Calculated properties

Crystal, System, Theory, Remark, Result
amorphous SiO2 surface bearing 4.1 OH groups per nm², "reaction O-H* + Mo(cht)(CO)3 → O-Mo(CO)3(cht·H)* (Mo(cht)(CO)3 = tricarbonyl(cycloheptatriene)molybdenum) at a full inhibitor layer of acetic acid (bound by AcOH + OH* → C2H3O2* + H2O; 3.4 per nm²), lateral cell area 1.45 nm², under 10 Pa of gas", transition-state theory on optB88-vdW//r2SCAN+rVV10, "not checked against measurements; one patch of a glass that a learned potential made; the product can fall back, so it assumes a further step that takes 1 s; the slab has a lower form; with estimated vibrations", "base-10 logarithm of the per-site net rate in s⁻¹ at 150 °C, assuming no competing reactions -22.1; base-10 logarithm of the per-site net rate in s⁻¹ at 250 °C, assuming no competing reactions -20.6; base-10 logarithm of the per-site net rate in s⁻¹ at 350 °C, assuming no competing reactions -19.5"
bare Ru(0001), "reaction SiMe2Cl2 → SiC2H6* + Cl* + Cl* (SiMe2Cl2 = dichlorodimethylsilane), 1.01 nm² cell, gas at 10 Pa", transition-state theory on r2SCAN+rVV10, this method missed its lab check on sticking probabilities; with estimated vibrations, "base-10 logarithm of the per-site net rate in s⁻¹ at 150 °C, assuming no competing reactions 4.0; base-10 logarithm of the per-site net rate in s⁻¹ at 250 °C, assuming no competing reactions 3.4; base-10 logarithm of the per-site net rate in s⁻¹ at 350 °C, assuming no competing reactions 2.9; base-10 logarithm of the per-site net rate in s⁻¹ at 450 °C, assuming no competing reactions 2.5"